Q: What does DFT-r2SCAN give for an O atom (bonded to 2 Ga and 1 Zn; 2.77 Å from the defect) at an O vacancy holding one H (charge +1; as H on metal; the missing O was bonded to 3 In and 1 Zn; nearest metals Zn at 2.0 Å, In at 2.0 Å, In at 2.7 Å, In at 3.1 Å and Ga at 3.3 Å) in amorphous InGaZnO4 cooled from the melt at 3 K/ps (remark: such values missed their lab check; a learned potential made the glass)?
A: The quadrupole coupling C_Q of ¹⁷O is 2.75 MHz and the field-gradient asymmetry η is 0.74.